Computed values

Calculations on Li2YScTe4 (space group P2/m) with r2SCAN+rVV10 yield a computed energy band gap of 1.0 eV. With DFT-r2SCAN, we obtain for CaRh4As12 (space group Im-3, #204) an imaginary part of the interband dielectric function at 3 eV of 26 and an imaginary part of the interband dielectric function at 5 eV of 12. Calculations on MnInGaS4 (space group R3m) with r2SCAN+rVV10 yield a DOS at E_F of 0.13 per eV per atom. Calculations on MnIn2Zr2S6 (space group C2/m, #12) with DFT-r2SCAN yield an elastic stiffness constant C46 of 1.7 GPa.